polar orthorhombic (Pca21) ZrO2 with Ge on 3.12% of the cation sites and uncompensated vacancies on 3.12% of the O sites, stress-free, one quasi-random Zr31GeO62 cell
functional: LDA
remark: not checked against measurements
calculated E_gap (counting any defect levels): 1.78 eV